DFT results

According to SG4, the strontium copper oxide SrCu2O3 in Cmmm, No. 65 has a density of states within about 0.4 eV of the Fermi level of 0.305 states/eV per atom.